| formula | space group | functional | states at the Fermi level [per eV per atom] |
|---|---|---|---|
| ordered Hf0.5Zr1.5CTe | #156 | r2SCAN | 0.20 |
| Pd13Pt2 | P-1 | r2SCAN | 1.33 |